Computed values

compound	symmetry	system	theory	remark	result
barium hafnium zirconium oxide Ba3HfZr2O9	Cmm2, orthorhombic	with the lattice vectors of Ba3HfTi2O9	PBEsol	doubtful	hole mass (harmonic mean over directions) 1.156 m_e
magnesium zinc zirconium oxide MgZnZr2O6	R3, rhombohedral	-	PBE	-	hole mass (harmonic mean over directions) 1.785 m_e
zircon-type ScPO4	I41/amd	-0.75% uniaxial strain along [110]	r2SCAN	doubtful	hole mass (harmonic mean over directions) 2.409 m_e
tantalum niobium vanadium oxide Ta2NbVO10	Pm, monoclinic	-	LDA	-	hole mass (harmonic mean over directions) 1.920 m_e
CdSnO3	R32	-	PBE+D3(BJ)	doubtful: the gap is so narrow that the bands may be inverted	hole mass (harmonic mean over directions) 1.718 m_e
indium gallium aluminum oxide In2GaAlO6	Cm, monoclinic	-	PBE	doubtful	hole mass (harmonic mean over directions) 0.813 m_e
C5PbSi4	I-4, tetragonal	-	LDA	-	hole mass (harmonic mean over directions) 0.511 m_e
WMoS3Se	P3m1	+3% uniaxial strain along [1-100], other dimensions held	PBE+D3(BJ)	-	hole mass (harmonic mean over directions) 0.734 m_e; energy relative to the unstrained cell 10.61 meV/atom; uniaxial stress, positive in tension 6.271 GPa
Br4NaSb	-	nanosheet	LDA	doubtful	hole mass (harmonic mean over directions) 1.964 m_e
ZrTiO4 (zirconium titanate)	P-4m2, tetragonal	-	mBJ	doubtful	hole mass (harmonic mean over directions) 1.512 m_e
Cs2TiCl6 (cesium hexachlorotitanate)	Fm-3m, cubic	at 6 GPa	PW91	doubtful	hole mass (harmonic mean over directions) 1.514 m_e
Na2BiSbO6	R3	-	SCAN	doubtful	hole mass (harmonic mean over directions) 5.981 m_e
2H-MoTe2	P63/mmc	-	GLLB-SC	doubtful	hole mass (harmonic mean over directions) 0.713 m_e
AsS3Tl3	R3m, rhombohedral	under biaxial strain of +2% in the (11-20) plane, other dimensions fixed	rSCAN	-	hole mass (harmonic mean over directions) 0.491 m_e
scandium indium nitride ScInN2	C2/m, monoclinic	-	WC	-	hole mass (harmonic mean over directions) 0.535 m_e
SrCaHf2O6	P4/mmm	-	PBE+U	doubtful	hole mass (harmonic mean over directions) 1.280 m_e
magnesium lead oxide MgPbO2	P4mm, tetragonal	-	vdW-DF-cx	doubtful: it relaxed to a cell whose proportions differ from the given one's by over 8%	hole mass (harmonic mean over directions) 0.969 m_e; shear modulus (Hill average) 18.21 GPa; Young's modulus (Hill average) 47.37 GPa; elastic constant C11 121.2 GPa; elastic constant C12 106.9 GPa
barium strontium zirconium oxide BaSrZr2O6	P4/mmm, tetragonal	biaxially strained by -0.75% in the (001) plane	PBEsol	doubtful	hole mass (harmonic mean over directions) 1.224 m_e
SSe3W2	-	nanosheet	RPBE	-	hole mass (harmonic mean over directions) 0.440 m_e
GeO4Si	P2_1/c, monoclinic	-	LAK	-	hole mass (harmonic mean over directions) 1.349 m_e
tantalum niobium oxide Ta3NbO10	Pm, monoclinic	biaxially strained by -0.8% in the (001) plane	LDA	-	hole mass (harmonic mean over directions) 2.019 m_e; energy relative to the unstrained cell 2.236 meV/atom; mean in-plane stress, positive in tension -3.477 GPa
HfZrO4 (HZO)	P-4m2, tetragonal	+1% uniaxial deformation along [110]	vdW-DF2	doubtful	hole mass (harmonic mean over directions) 1.562 m_e
tantalum niobium nitride TaNbN2	C2, monoclinic	uniaxial ε_[100] = -3.6%, ε⊥ = 0	WC	doubtful: the gap is so narrow that the bands may be inverted	hole mass (harmonic mean over directions) 0.745 m_e
K2TaNbO6	R3m	at 4 GPa	revPBE	doubtful	hole mass (harmonic mean over directions) 1.491 m_e